(CH3)3CNH2 adsorbed on Rh(111) precovered with 2.5 Me-amd per nm², 1.57 nm² cell, Me-amd: N,N'-dimethylacetamidinate by rev-vdW-DF2 => smallest bond length between N of the adsorbate and Rh of the surface 2.16 angstrom, largest C-C bond length inside the adsorbate 1.54 angstrom, d_C–N of the adsorbed species 1.49 angstrom